{"compound": "Al substituting for Sc at the Σ3 (112)[1-10] symmetric tilt grain boundary in L12 Al3Sc", "system": "number of solute atoms per unit GB area = 1.22 nm⁻²", "method": "r2SCAN meta-GGA", "shortest Al-Al distance [Å]": 2.86, "shortest Al-Sc distance [Å]": 2.89, "Bader charge of the Al solute [e]": -0.20, "expansion normal to the boundary, relative to the clean one [Å]": -0.01}
{"compound": "Σ31 (651)[-111] symmetric tilt grain boundary in CsCl-type NiAl", "method": "r2SCAN meta-GGA", "remark": "a lower structure may exist; may depend on the cell's size", "shortest Al-Al distance [Å]": 2.62, "shortest Al-Ni distance [Å]": 2.30, "shortest Ni-Ni distance [Å]": 2.51}
{"compound": "Σ39 (752)[-111] symmetric tilt grain boundary in fcc Al", "method": "r2SCAN meta-GGA", "shortest Al-Al distance [Å]": 2.55}
{"compound": "the Σ19 (532)[-111] symmetric tilt grain boundary in CsCl-type RhAl", "method": "r2SCAN meta-GGA", "shortest Al-Al distance [Å]": 2.63, "shortest Al-Rh distance [Å]": 2.41, "shortest Rh-Rh distance [Å]": 2.69}
{"compound": "Σ11 (113)[1-10] symmetric tilt grain boundary in CsCl-type IrAl", "method": "r2SCAN meta-GGA", "shortest Al-Al distance [Å]": 2.85, "shortest Al-Ir distance [Å]": 2.43, "shortest Ir-Ir distance [Å]": 2.60}
{"compound": "the Σ3 (44-5)/(-2-27)[1-10] asymmetric tilt grain boundary in CsCl-type RuAl", "method": "r2SCAN meta-GGA", "shortest Al-Al distance [Å]": 2.54, "shortest Al-Ru distance [Å]": 2.40, "shortest Ru-Ru distance [Å]": 2.50}